DFT-HSE06 gives interstitial oxygen in amorphous indium gallium zinc oxide (In:Ga:Zn = 10:1:1) (site geometry at q = 0: peroxide, O(1)–In 2.13, 2.20 Å, O(2)–In 2.14, 2.29, 2.47 Å) (remark: a learned potential made the glass; not checked against measurements, and a related check on crystals missed; a single hole may be bound too weakly; one site in one model) a transition level below conduction band (0/-1) of 0.70 eV, a transition level below conduction band (-1/-2) of 0.80 eV, a transition level above valence band (0/-1) of 1.41 eV and a transition level above valence band (-1/-2) of 1.30 eV.